{"formula": "NaLa2TaO6", "sg": "P21/c", "xc": "r²SCAN", "average net Bader charge per Na atom [e]": 0.87, "average net Bader charge per La atom [e]": 2.16, "average net Bader charge per Ta atom [e]": 2.96, "average net Bader charge per O atom [e]": -1.36}
{"formula": "Cl6InSnY", "sg": "#149", "xc": "r2SCAN+rVV10", "energy spacing of the two uppermost valence bands [eV]": 0.95}
{"formula": "NpRh2Ge2", "sg": "I4/mmm", "xc": "r²SCAN", "unscreened free-carrier plasma energy ħω_p [eV]": 3.76, "minimum principal-axis bare plasma energy ħω_p,min [eV]": 3.08, "lowest volume plasmon energy E_p [eV]": 14.76, "α_s (opaque sample) [%]": 47, "VLT (10 nm film) [%]": 30, "energy width ΔE of the hyperbolic window [eV]": 0.00}
{"formula": "AgPt2Se4", "sg": "#10", "xc": "r²SCAN", "ΔE_f [eV/atom]": -0.37}
{"formula": "Bi2MoS", "sg": "#12", "xc": "r2SCAN+rVV10", "S quadrupolar coupling constant C_Q (absolute value) [MHz]": 5.64, "position of the highest-frequency peak in the sulfur NQR spectrum [MHz]": 2.82}
{"formula": "BaIn4Ru", "sg": "#51", "xc": "r²SCAN", "lightness (L*)": 78, "CIELAB a* (+ red, − green)": 0.00, "b* (CIELAB color)": 3, "CIELAB chroma C*": 3}
{"formula": "AlRh2Sr2", "sg": "#15", "xc": "r²SCAN", "unscreened free-carrier plasma energy ħω_p [eV]": 3.20, "minimum principal-axis bare plasma energy ħω_p,min [eV]": 2.96, "lowest volume plasmon energy E_p [eV]": 9.78, "α_s (opaque sample) [%]": 48, "VLT (10 nm film) [%]": 29, "energy width ΔE of the hyperbolic window [eV]": 0.00}
{"formula": "C9H14AgN5S3", "sg": "#176", "xc": "r2SCAN+rVV10 shifted to the HSE06 gap", "RI (long-wavelength limit)": 1.89, "optical dielectric constant": 3.57, "refractive index at a wavelength of 589 nm": 1.94, "long-wavelength Δn": 0.212, "birefringence at 589 nm": 0.238, "V-number": 27}
{"formula": "AlMg30O32Ti", "sg": "#123", "xc": "r2SCAN+U shifted to the HSE06 gap", "ordinary index n_o at 589 nm (E ⊥ c)": 1.77, "n (E ∥ c, λ = 589 nm)": 1.76}
{"formula": "Au2In", "sg": "#139", "xc": "r²SCAN", "modulus of rigidity (G) [GPa]": 10.8, "Young's modulus (Y) [GPa]": 31.1, "Poisson's ratio (μ)": 0.45, "density [g/cc]": 14.5, "hydrostatic bulk modulus [GPa]": 88.0, "elastic anisotropy index Aᵁ": 20}
{"formula": "AlK2O4Tl", "sg": "#82", "xc": "r²SCAN", "3p orbital population per K atom (occupied states)": 6.0, "DOS-weighted average of E − E_VBM over occupied K 3p states [eV]": -11.81, "6s orbital population per Tl atom (occupied states)": 0.8, "DOS-weighted average of E − E_VBM over occupied Tl 6s states [eV]": -5.07, "6p orbital population per Tl atom (occupied states)": 0.8, "DOS-weighted average of E − E_VBM over occupied Tl 6p states [eV]": -2.17}
{"formula": "C4H12N2S2Zn", "sg": "#15", "xc": "HSE", "theoretical VBM–CBM gap [eV]": 5.20}
{"formula": "Cu6P2Sr", "sg": "#123", "xc": "r²SCAN", "energy width ΔE of the hyperbolic window [eV]": 0.00, "mean imaginary part of the interband dielectric function from 800 to 2500 nm": 15}
{"formula": "BaCaGeS4", "sg": "#11", "xc": "r2SCAN+rVV10", "hole effective mass along [010] [mₑ]": 0.36, "hole effective mass m_h* at 22° to the [101] axis [mₑ]": 3.5, "hole effective mass m_h* at 8° to the [10−1] axis [mₑ]": 6.9}
{"formula": "BiCdInCl6", "sg": "P-31c", "xc": "r2SCAN+rVV10", "Cl quadrupolar coupling constant C_Q (absolute value) [MHz]": 17.4, "position of the highest-frequency peak in the chlorine NQR spectrum [MHz]": 9.03}
{"formula": "Be2Cl8Cs3", "sg": "#166", "xc": "r2SCAN+rVV10", "volume magnetization μ_0M [T]": 0.031, "spin polarization ratio at the Fermi level [%]": -94}